{"compound": "molybdenite (molybdenum disulphide)", "space_group": "P63/mmc", "system": "W-on-Mo substitution adjacent to a N-on-S substitution (WMo–NS), 2H polytype, at the measured lattice, charge 0, Cs symmetry", "method": "PBEsol", "length of the defect's N-W bond [Å]": 1.990}